compound	space group	system	method	remark	result
hafnium mononitride	Fm-3m, cubic	Ti impurity, chemical potentials bounded by the elemental phases or spontaneous vacancy formation, competing compounds not considered	PBEsol on r2SCAN geometries	not checked against measurements	equilibrium activation energy of diffusion as an interstitial, from its most stable site (Hf-rich) 10.11 eV; equilibrium activation energy of diffusion as an interstitial, from its most stable site (N-rich) 12.01 eV
tantalum disilicide	P6222, hexagonal	Ag impurity, chemical potentials bounded by the elemental phases or spontaneous vacancy formation, competing compounds not considered	RPBE on r2SCAN geometries	not checked against measurements	equilibrium activation energy of diffusion as an interstitial, from its most stable site (Ta-rich) 4.93 eV; equilibrium activation energy of diffusion as an interstitial, from its most stable site (Si-rich) 4.26 eV
cobalt disilicide	Fm-3m, cubic	Cu impurity, chemical potentials bounded by the elemental phases or spontaneous vacancy formation, competing compounds not considered	r2SCAN	not checked against measurements; a lower, disordered structure isn't counted; this route is in doubt	equilibrium activation energy of diffusion as an interstitial, from its most stable site (Co-rich) 3.01 eV; equilibrium activation energy of diffusion as an interstitial, from its most stable site (Si-rich) 3.76 eV